Computed values

Formula & Space group & System & Theory & Remark & Highest-frequency Γ mode without LO–TO splitting [cm^-1] \\
\hline
TiMoMgC & #186 & - & PBEsol & without LO-TO splitting & 688 \\
Cs₂PdO₂ & #71 & - & r2SCAN & without LO-TO splitting & 481 \\
Cs2NaAgF6 & Fm-3m & - & PBEsol & without LO-TO splitting & 425 \\
Mg₆S₂SeTe₃ & #156 & - & PET-OMat-S (machine-learned potential) & without LO-TO splitting & 369 \\
Ge₃Si₃C₄ & #44 & - & PET-OMat-S (machine-learned potential) & without LO-TO splitting & 713 \\
LiSr₂CuO₄ & #123 & - & MACE-MPA-0 (machine-learned potential) & without LO-TO splitting & 549 \\
Y₂Co₅As₂ & #123 & - & LDA & without LO-TO splitting & 366 \\
NaAc₂OsSe₆ & #225 & - & PET-OMat-S (machine-learned potential) & without LO-TO splitting & 298 \\
CaTiH₆ & #166 & - & PET-MAD-S 1.6 (machine-learned potential) & without LO-TO splitting & 1613 \\
NaBaHfNbO₆ & #216 & - & SevenNet-l3i5+D3(BJ) (machine-learned potential) & without LO-TO splitting & 852 \\
RhSeBr & #156 & - & rev-vdW-DF2 & without LO-TO splitting & 278 \\
H₅NCl₂ & #44 & - & PET-OMat-S+D3(BJ) (machine-learned potential) & without LO-TO splitting & 3182 \\
Sc₂Y₂GaP₅ & #166 & - & PET-OMAD-S (machine-learned potential) & without LO-TO splitting & 340 \\
LaAlO & P4/nmm & - & PBEsol & without LO-TO splitting & 453 \\
RbTlLi₂Cd₂Te₄ & #21 & - & r2SCAN & without LO-TO splitting & 302 \\
Y₃Tl & #221 & - & HSE06 & without LO-TO splitting & 169 \\
Ti₃Ru₂Ga₃ & #189 & - & MACE-MPA-0 (machine-learned potential) & without LO-TO splitting & 240 \\
SrWF₆ & #225 & initial space group: Fm-3m & PET-MAD-S 1.6 (machine-learned potential) & without LO-TO splitting & 641 \\
Au₃Cd₂AsO₆ & #12 & - & MACE-MPA-0 (machine-learned potential) & without LO-TO splitting & 564 \\
KIBr₂ & #194 & - & WC & without LO-TO splitting & 209 \\
Ba₂InO₄ & #139 & - & PBEsol & without LO-TO splitting & 598 \\
Mo₂Se & #164 & - & GFN1-xTB (tight binding) & doubtful: it relaxed to a cell whose proportions differ from the given one's by over 8%; without LO-TO splitting & 691 \\
HfPo & #194 & - & PET-MAD-S 1.6 (machine-learned potential) & without LO-TO splitting & 133 \\
Ti₃MoSi₄C₈ & #160 & - & PET-OMat-S (machine-learned potential) & without LO-TO splitting & 809 \\
RbAuF₆ & #148 & - & SevenNet-0 (machine-learned potential) & without LO-TO splitting & 549 \\
HfVSeTe₃ & #6 & - & rVV10 & without LO-TO splitting & 222 \\
RbLiSe & #129 & uniaxial strain ε = +1.2% along [100] & PET-OMat-S+D3(BJ) (machine-learned potential) & without LO-TO splitting & 356 \\
MgPd₅Ag₂ & #139 & - & PET-MAD-S 1.6 (machine-learned potential) & without LO-TO splitting & 263 \\
CrCo₇ & #187 & - & MEAM (force field) & without LO-TO splitting & 260 \\
C6H15N3O7 & P21 & at 1.5 GPa & HSE06+D3(BJ) & without LO-TO splitting & 3479 \\
Ca2MnN3 & P-1 & - & PET-OMat-S (machine-learned potential) & without LO-TO splitting & 816 \\
InSc₃STe₅ & #8 & - & rVV10 & without LO-TO splitting & 303 \\